Computed values

1. AgLuTe₂ (P4̄n2): DFT (r2SCAN) ΔE vs. competing phases 41 meV atom⁻¹
2. Zr6OsIn2 (P-62m): DFT (r2SCAN) (remark: the magnetic order is undecided) max. atomic moment 0.06 Bohr magnetons, magnetisation μ0M 0.04 T, unsigned degree of spin polarisation at EF 7 %, energetic preference for ferromagnetism over the lowest-lying alternative ordering 1 meV per magnetic atom
3. Rb₂ScInO₄ (P2/m), carriers: electrons: PBEsol, with HSE06's band energies electron mobility along the highest-mobility axis (full matrix elements) 150 cm²/(V s), product of the electron mobility and the 3/2 power of the relative DOS effective mass 25 cm²/(V s), τm (electrons) 25 fs, magnitude of the thermoelectric power α for electron doping of 10¹⁸ cm⁻³ within that model 310 uV/K, conduction-band density-of-states mass from the HSE06 band structure 0.35 m0
4. monoclinic NdNbO₄: DFT (r2SCAN) bulk modulus B 125 GPa
5. Hg₂InNbF₆ (P3): r²SCAN+rVV10, from the optical spectrum plasma frequency of the conduction electrons 2.79 eV
6. Li₂TiS₃ (C2/c): DFT (r2SCAN) cell volume per atom 16.2 Å3/atom
7. LaAuBi (P6₃/mmc): r²SCAN+rVV10 magnetic moment per atom 0.00 Bohr magnetons per atom
8. IrI₃ (C2/m): r²SCAN+rVV10 mass density 7.26 g cm⁻³, ΔE vs. competing phases -99 meV atom⁻¹, cohesive energy of the solid 3.19 eV atom⁻¹; vs observed: density 7.4 g/cm³ (monoclinic)
9. BiBr (C2/m): hybrid DFT (HSE06) theoretical electronic band gap 1.06 eV
10. fresnoite-type Na₂VO(P₂O₇): r²SCAN+U magnetic moment per atom 0.00 Bohr magnetons per atom
11. LaTh2Sb3 (P-3m1): DFT (r2SCAN) magnetic moment per atom 0.00 Bohr magnetons per atom
12. RhPb₂ (I4/mcm): DFT (PBEsol) ωln 8.9 meV, defect-free London length λL 54 nm, ξ_clean 635 nm, λep⟨(ħω)²⟩ 55 meV²
13. CsBaAs (P4/nmm): r²SCAN+rVV10 cell volume per atom 44.3 Å3/atom
14. GaSi3P (R3m): DFT (r2SCAN) enthalpy of formation -0.19 eV atom⁻¹
15. Na₂Ge₃O₇ (Cmc2₁): hybrid DFT (HSE06) theoretical min. direct gap 5.01 eV
16. Tl2Mn2ThSe5 (C2/m): DFT (r2SCAN) CBM effective mass 3.29 m0
17. HfO(SO₄) (Cmcm): r²SCAN+D4 enthalpy of formation -2.45 eV atom⁻¹
18. RbNaSO₄ (Cm): r²SCAN+rVV10 enthalpy of formation -1.99 eV atom⁻¹
19. Ba₅Mg₃₀P₇ (P4/mmm), wavelength: 532, thickness: 10: PBEsol, for the best-conducting or the mean polarisation Epl of the lowest plasmon mode (best-conducting or average polarization) 11.13 eV
20. NaNbS₂ (P6₃/mmc): DFT (r2SCAN) mass density 4.18 g cm⁻³, ΔE vs. competing phases -53 meV atom⁻¹, cohesive energy of the solid 4.79 eV atom⁻¹
21. CaPd₂In (Fm3̄m): DFT (PBE) enthalpy of formation -0.65 eV atom⁻¹
22. SrZn(SCN)₄ (C2): DD-r²SCANH with spin-orbit coupling Eg^dir − Eg (DD-r2SCANH) 0.07 eV
23. CsLi₂TlBr₄ (P4̄m2): the Bethe-Salpeter equation (on r²SCAN's bands) Bethe-Salpeter binding energy Eb of the first singlet exciton 0.731 eV, energy of the first bright exciton relative to the lowest singlet exciton 0.000 meV, total oscillator strength f_tot of the first bright exciton 3.90 per nm³, ΔEST 199.7 meV
24. ZrIrBi (F4̄3m): r²SCAN+rVV10, averaged at 300 K average effective mass of holes 0.55 m0
25. LiFe₂NbO₆ (R3): r²SCAN+U max. atomic moment 3.97 Bohr magnetons, magnetisation μ0M 0.00 T, energetic preference for ferromagnetism over the lowest-lying alternative ordering -166 meV per magnetic atom
26. IrZn (Pm3̄m): DFT (r2SCAN) cell volume per atom 13.5 Å3/atom
27. Hf₃Nb₄Pt (P4/mmm): DFT (r2SCAN) mass density 12.10 g cm⁻³, ΔE vs. competing phases 19 meV atom⁻¹, cohesive energy of the solid 6.61 eV atom⁻¹, D(EF) 1.08 per eV per atom
28. CsClO₂ (Cmcm): r²SCAN+rVV10 theoretical min. direct gap 3.12 eV
29. CaNbO₂F₃ (Cc): DFT (r2SCAN) cell volume per atom 15.0 Å3/atom
30. Hg2Nb2O6Se (C2): hybrid DFT (HSE06) theoretical electronic band gap 3.05 eV
31. GaNbO₄ (C2/m): r²SCAN with independent particles and HSE06's gap ε∞ (IPA) 4.05, V-number 33.2, spread of the absorption onset energy E_onset between polarisations 0.08 eV, α(589 nm) 0.00 per μm
32. ThOTe (P4/nmm): r²SCAN+rVV10 frequency of the lowest Γ-point optical mode 84 cm-1, highest phonon frequency at Γ with the non-analytical term correction 531 cm-1, lowest IR-active phonon frequency 109 cm-1, birefringence in the static limit 0.22